Calculated properties

zincblende InP [#216], S–vacancy complex (SP–VP), charge +1, spin 1/2, about C1 symmetry, nucleus: P with 4 In at 2.54 to 2.56 Å, 2.56 Å from the atom with the most spin
functional: DD-PBE0 on HSE06 geometries
remark: this charge is never the stable one; the isotropic part lacks core polarization
isotropic ³¹P hyperfine coupling constant: 125 MHz
³¹P dipolar HFC A<sub>dip</sub> (A∥ = A<sub>iso</sub> + 2A_dip): 23.3 MHz

zincblende GaP [#216], P-site Si (SiP), charge 0, spin 1/2, about Cs symmetry, nucleus: P with 4 Ga at 2.36 to 2.37 Å, 3.88 Å from the atom with the most spin, mean of 2 alike
functional: r²SCAN on HSE06 geometries
remark: probably depends on the cell's size; sensitive to the k-mesh; the isotropic part lacks core polarization
isotropic ³¹P hyperfine coupling constant: 26.7 MHz
³¹P dipolar HFC A<sub>dip</sub> (A∥ = A<sub>iso</sub> + 2A_dip): 17.9 MHz